compound & symmetry & case & theory & result \\
\hline
LaGaTe2 & Pmc2_1 & - & r2SCAN+rVV10 & magnetic moment 0.00 μ_B/atom \\
Bi3Nb12VO36 & P1 & (001) facet & r2SCAN meta-GGA & E_surf 0.85 J m-2 \\